DFT results

formula; system; method; remark; result
bare Mo(110); "reaction Mo(NMe2)4 → C8H23MoN4* + H* (by C-H scission; Mo(NMe2)4 = tetrakis(dimethylamido)molybdenum) at a full inhibitor layer of acetylacetone (enol) (bound by Hacac → C5H7O2* + ½ H2; 3.3 per nm²), less one molecule per cell,, 1.54 nm² cell"; rev-vdW-DF2//r2SCAN+rVV10; not checked against measurements; adsorbed-product state energy with respect to the isolated reactants -0.78 eV
reaction TiI* → Ti* + I* on Si-terminated C54-TiSi2(111) precovered with 8.8 Si per nm²; 1.36 nm² cell; r2SCAN+rVV10//rev-vdW-DF2; this method puts whole depositions too far uphill; reaction energy E_rxn, non-interacting separate adsorbates 0.71 eV